First-principles data

| Compound | Symmetry | Case | Theory | Remark | Result |
|---|---|---|---|---|---|
| AlCl₃ adsorbate on Ru(0001) | - | - | detailed balance with unit sticking on r²SCAN+rVV10//rev-vdW-DF2 | the same calculation in rev-vdW-DF2 missed its lab check on binding energies; some starts fell apart, so it may be short-lived | log10 k$_{des}$(200 °C) in s⁻¹ -11.5; log10 k$_{des}$(300 °C) in s⁻¹ -6.7; log10 k$_{des}$(400 °C) in s⁻¹ -3.4 |
| monoclinic ZrO$_{2}$ | P2$_{1}$/c | In incorporated on the Zr sublattice (In$_\text{Zr}$), with the pure elements as reservoirs | r²SCAN with HSE06 band edges | not checked against measurements | formation energy (E$_{F}$ = E$_{g}$/2) 6.38 eV; energetically most favorable charge state, Fermi level halfway between VBM and CBM -1 e |
| interstitial H near the a-HfO$_{2}$/a-In$_{3}$GaZn$_{2}$O$_{8}$ interface | - | 0.2 Å into the amorphous HfO2 from interface 1, bonded to 1 O at charge +1, bonded to 1 In + 1 Zn at charge -1 | DFT-HSE06 | one site in one model; one charge is only metastable; this method missed its lab check; includes rebonding | mass-weighted displacement ΔQ between charge states +1 and -1 8.7 amu^½ Å |
| dissociative electron capture by gaseous WHCl$_{4}$ to give WHCl$_{3}$ + Cl⁻ | - | - | CCSD(T)//ωB97X-D3(BJ) | not checked against measurements | thermodynamic threshold energy at 0 K -0.67 eV |
| elementary step Al(CH$_{3}$)$_{3}$Cl* + Rh(PF$_{3}$)$_{2}$* → Rh(CH$_{3}$)(PF$_{3}$)$_{2}$* + Al(CH$_{3}$)$_{2}$Cl* on Al/Rh-terminated RhAl(110) | - | - | harmonic transition-state theory on r²SCAN+rVV10//rev-vdW-DF2 | the same calculation in rev-vdW-DF2 missed its lab check on barriers; only an estimate, as no saddle converged; further bonds break past the saddle | 300 °C reverse rate constant per site at unit coverages, log10(k/s⁻¹) 1.1 |
| gas-phase ion-pair dissociation e⁻ + CoClBr$_{2}$ → CoBr$_{2}$⁺ + Cl⁻ + e⁻ | - | - | ωB97M-V//ωB97X-D3(BJ) | not checked against measurements; a ground state's spin is unsure | thermodynamic threshold energy at 0 K 8.52 eV |
| the reaction CH3CNHCH3* → CH3CNHCH2* + H* on Ni/Si-terminated NiSi(111) | - | - | harmonic transition-state theory on r²SCAN+rVV10//rev-vdW-DF2 | the same calculation in rev-vdW-DF2 missed its lab check on barriers | log10(k$_{f}$/s⁻¹) at 200 °C -3.1; log10(k$_{f}$/s⁻¹) at 300 °C -0.3; log10(k$_{f}$/s⁻¹) at 400 °C 1.7; 300 °C reverse rate constant per site at unit coverages, log10(k/s⁻¹) -1.9 |
| gaseous CMe | - | name: methylcarbon | ωB97M-V//ωB97X-D3(BJ) | not checked against measurements | vertical ionisation energy (VIE) 8.62 eV; adiabatic IE 8.34 eV; vertical electron affinity (VEA) 0.15 eV; first VDE of the corresponding monoanion 0.62 eV |
| 4-atom aluminum cluster supported on monolayer PtSe$_{2}$ in the 1T phase | - | lowest flat-lying form | r²SCAN+rVV10 | the flat form isn't level | d$_{min}$(Al-Al) in the cluster 2.63 Å; d$_{min}$(Se_surf) 2.50 Å; cluster net charge from Bader analysis 4.00 e; net spin magnetisation of the cluster by Hirshfeld partitioning 0.0 Bohr magnetons; adhesion energy relative to the free cluster frozen in its supported geometry (positive = bound) 4.38 eV |
| gaseous S(OH)2 | - | name: dihydroxosulfur | binary-encounter-Bethe (BEB) theory on Hartree-Fock orbitals with an ωB97M-V threshold | not checked against measurements | total electron ionization (EI) cross-section maximum 6.72 Å²; electron ionization (EI) cross-section peak energy 84 eV |
| the reaction W(CH3)* → W(CH2)* + H* on W(110) | - | - | r²SCAN+rVV10//rev-vdW-DF2 | this method puts whole depositions too far uphill | reaction energy at infinite separation of the adsorbed species -0.53 eV |
| (111)-oriented bixbyite Y$_{2}$O$_{3}$ with 0.5 oxygen atoms per nm² of its clean surface exchanged for chlorine at 2 Cl per O | - | reaction O(surface) + 2 HCl(g) → 2 Cl(surface) + H2O(g), 1.94 nm² cell | r²SCAN+rVV10 | not checked against measurements | ΔE$_{r}$ averaged over coverage from 0 to this value -3.94 eV |
| gaseous V(tBu)4 | - | - | PBE0-D3(BJ) | - | central-atom-to-ligand V-C distance 2.085 Å; intrinsic atomic orbital partial charge on the central vanadium 1.22 e; central-atom V charge from Bader charge analysis 1.64 e |
| O-site Cl in amorphous In-Zn mixed oxide ([In]:[Zn] = 5:1) | - | at an O site originally bonded to In at 2.10 Å, In at 2.11 Å, In at 2.15 Å, Fermi level at the conduction band minimum, against ½Cl2 and ½O2 | DFT-r2SCAN | a learned potential made the glass; not checked against measurements; one site in one model; may include the glass's own relaxation; in a larger cell the conduction band may take its electrons; includes a lasting rearrangement of the glass | energy required to form the defect in charge state -1 4.19 eV |
| La-doped wurtzite AlN with La on 16.7% of cation sites, confined to alternate (0001) planes | - | stress-free, Al40La8N48 cell | DFT-r2SCAN | not checked against measurements | a 3.248 Å; lattice constant c 5.235 Å |
| H-terminated Si$_{0.5}$Ge$_{0.5}$(100)-(2×1) (one H per dimer atom) | - | band of the antisymmetric N-C stretch of CH3 bonded to N (mixed with the skeletal bend at Hf bonded to three N and Si; rock of CH3 bonded to N; 3 modes per cell) at the reacting site after the step Si-H* + Hf(NMe2)4 → Si-Hf(NMe2)3* + HNMe2, 1.2 nm² cell | r²SCAN+rVV10 | not checked against measurements; this method's intensities are noisy on Si and Ge, and weak ones by twofold or more; one random arrangement of the alloy; the product may have lower forms | per-cell infrared absorption intensity for light polarized normal to the surface 20 km/mol |